ordered Sn0.375Si0.625 (#6) | B3LYP | calculated smallest direct gap 1.493 eV
La2O2Se (#164) | HSE03 | calculated smallest direct gap 3.485 eV